| formula | system | functional | remark | ideal tensile strength (the highest normal stress) [GPa] |
|---|---|---|---|---|
| the Σ59 (553)[1-10] symmetric tilt grain boundary in fcc Cu | pulled along its normal at 0 K with the lateral lattice held, 50-site bicrystal 2.5 Å across at its narrowest with boundaries 12 Å apart, 450 eV cutoff | RPBE | not checked against measurements; usually a few % past an instability | 9.5 |